Within DFT (PBEsol), CdZn₂Te₃ (space group No. 36) is found to have a cell volume per atom of 29.8 Å3/atom.
Within r2SCAN meta-GGA, a (001)-oriented Au₂Ag₃ surface (space group No. 12) (film thickness 4.5 Å) is found to have a surface formation energy of 1.09 J/m².
Within mBEEF, Au incorporated on the Ir sublattice (AuIr) in Mg₄IrZn (space group No. 87) (sublattice concentration 1/10) is found to have a density of states within about 0.4 eV of the Fermi energy of 0.407 states/eV per atom.
Within DFT-LDA, a (110)-oriented Ag₂Cu₇ surface (space group No. 139) (film thickness 7.7 Å) (remark: doubtful: it includes the strain energy of another functional's geometry) is found to have a surface formation energy of 1.67 J/m².